- TaW3Cu2 in Cmmm: DFT-PBEsol DOS near EF (about ±0.2 eV) 0.660 states/eV per atom
- PbMg2O3 in Immm: DFT-r2SCAN E_form -2.3 eV atom⁻¹